First-principles data

When Ir$_3$Te$_2$Se$_6$ (space group R$\bar{3}$) is calculated with DFT (r2SCAN), the shear modulus G is 57 GPa and the Young's modulus (Y) is 140 GPa.
We ran DFT (r2SCAN) on Ni4Pt7 (space group P-1) and found that its shear modulus G is 85 GPa and its Young's modulus (Y) is 227 GPa.